Computed values

NiPt(BO3)2 [R-3], 600 K; r²SCAN+U; lattice thermal conductivity 14 W/(m K); isotopically pure lattice thermal conductivity 14 W/(m K); lattice thermal conductivity in 100 nm grains 8.7 W/(m K); lattice thermal diffusivity 3.6 mm²/s; isochoric heat capacity 3.82 MJ/(m³ K); heat capacity weighted anharmonic linewidth percent of frequency 1.8
SrCa2Sb2 [P-3m1], at 600 K; r²SCAN+rVV10; lattice thermal conductivity 1.5 W/(m K); isotopically pure lattice thermal conductivity 1.5 W/(m K); lattice thermal conductivity in 100 nm grains 1.2 W/(m K); lattice thermal diffusivity 1.3 mm²/s; isochoric heat capacity 1.14 MJ/(m³ K); heat capacity weighted anharmonic linewidth percent of frequency 3.4
Sr2CaP2 [Cmc21], 300 K; r²SCAN+rVV10; lattice thermal conductivity 2.0 W/(m K); isotopically pure lattice thermal conductivity 2.0 W/(m K); lattice thermal conductivity in 100 nm grains 1.4 W/(m K); lattice thermal diffusivity 1.5 mm²/s; isochoric heat capacity 1.31 MJ/(m³ K); heat capacity weighted anharmonic linewidth percent of frequency 2.3
ordered Mg0.5Hg0.5S [Pna21], 300 K; r²SCAN; lattice thermal conductivity (a) 0.92 W/(m K); lattice thermal conductivity (b) 1.0 W/(m K); lattice thermal conductivity (c) 0.98 W/(m K)
CuS2F [C2221], 300 K; r²SCAN+rVV10 (remark: metallic, and in good metals electrons carry most of the heat; the lattice part leaves out scattering by electrons, so may be too high); lattice thermal conductivity 1.5 W/(m K); isotopically pure lattice thermal conductivity 1.5 W/(m K); lattice thermal conductivity in 100 nm grains 1.2 W/(m K); lattice thermal diffusivity 0.65 mm²/s; isochoric heat capacity 2.31 MJ/(m³ K); heat capacity weighted anharmonic linewidth percent of frequency 5.2
NiTeO4 [P21/c], 300 K; r²SCAN+U; lattice thermal conductivity (a) 16 W/(m K); lattice thermal conductivity (b) 17 W/(m K); lattice thermal conductivity (c) 24 W/(m K)
MgMn2SnO6 [R3], at 600 K; r²SCAN+U; lattice thermal conductivity (a) 4.1 W/(m K); lattice thermal conductivity (b) 4.1 W/(m K); lattice thermal conductivity (c) 3.1 W/(m K)
HfVO4 [P2/c], 600 K; r²SCAN+U; lattice thermal conductivity (a) 4.7 W/(m K); lattice thermal conductivity (b) 3.2 W/(m K); lattice thermal conductivity (c) 4.8 W/(m K)